Compound, Case, Theory, Remark, Result
SiH3SiHSiH3 adsorbed on the F-precovered Si-terminated C54-TiSi2(111) surface (15.4 F/nm²), 1.36 nm² cell, rev-vdW-DF2, the surface itself rearranges; the layer rearranges into a lower form than its reference; the layer has a lower arrangement that the search missed; may include a further rebuilding of the surface, shortest bond between an Si atom of the adsorbate and an Si atom of the surface 2.36 angstrom; length of the longest Si-H bond within the adsorbed species 1.50 angstrom; longest Si-Si bond length in the adsorbate 2.36 angstrom
SiClCH3 adsorbate on a Ni/Si-terminated NiSi(010) slab (bulk axes b < a < c), -, rev-vdW-DF2, -, shortest bond between an Si atom of the adsorbate and an Si atom of the surface 2.34 angstrom; shortest Cl–Ni bond length between adsorbate and surface 2.48 angstrom; adsorbate C–H bond length 1.10 angstrom; adsorbate C–Si bond length 1.87 angstrom; adsorbate Si–Cl bond length 2.17 angstrom
"SiHI2/CO-covered tetragonal MoSi2(112) (Si-terminated, 9.7 CO/nm²)", 1.24 nm² cell, rev-vdW-DF2, the surface itself rearranges; the layer rearranges into a lower form than its reference; an adsorbed state may be short-lived; the layer has a lower arrangement that the search missed; may include a further rebuilding of the surface, shortest bond between an Si atom of the adsorbate and an Si atom of the surface 2.44 angstrom; adsorbate I–Si bond length 2.46 angstrom; adsorbate Si–H bond length 1.49 angstrom
SiH3SiH2SiH2 adsorbed on Si-terminated NbSi2(10-12) precovered with 13.7 Si per nm², 1.53 nm² cell, rev-vdW-DF2, the layer has a lower arrangement that the search missed, shortest bond between an Si atom of the adsorbate and an Si atom of the surface 2.35 angstrom; adsorbate Si–H bond length 1.50 angstrom; Si–Si bond distance in the adsorbate 2.35 angstrom
atomic Si adsorbed on Si-terminated Mo3Si(110) precovered with 17.7 Si per nm², 1.35 nm² cell, rev-vdW-DF2, the surface itself rearranges; the search may have missed a lower arrangement of the layer, shortest bond between an Si atom of the adsorbate and an Si atom of the surface 2.46 angstrom
SiH3SiHSiH3 adsorbed on the Si-terminated (112) surface of tetragonal WSi2 precovered with Si at 9.6 nm⁻², 1.24 nm² cell, rev-vdW-DF2, the surface itself rearranges, shortest bond between an Si atom of the adsorbate and an Si atom of the surface 2.34 angstrom; length of the longest Si-H bond within the adsorbed species 1.51 angstrom; longest Si-Si bond length in the adsorbate 2.36 angstrom